{"formula": "monolayer CdI2 stacked on monolayer PbI2", "xc": "r2SCAN+rVV10 with HSE06 band edges", "remark": "this method failed a lab check: barrier for holes", "VBO (bottom layer − the top layer) [eV]": -0.110}
{"formula": "orthorhombic BiVO4(010)/BaMg2P2(0001) heterostructure", "xc": "r2SCAN+rVV10 with HSE06 band edges", "remark": "this method missed its lab check", "CBO (film − the substrate) [eV]": -1.15}
{"formula": "LaAu2ZnSi", "sg": "I-4m2", "xc": "DFT (r2SCAN)", "magnitude of CQ(Au) [MHz]": 165, "highest-frequency Au NQR line [MHz]": 89.7}
{"formula": "Mo2CoB2", "sg": "P4/mbm", "xc": "DFT (r2SCAN)", "magnitude of CQ(Co) [MHz]": 37.9, "highest-frequency Co NQR line [MHz]": 7.71, "principal EFG component Vzz at the B site [×10²¹ V/m²]": -0.30, "boron electric field gradient (EFG) asymmetry parameter": 0.07, "magnitude of CQ(B) [MHz]": 0.295, "highest-frequency B NQR line [MHz]": 0.147}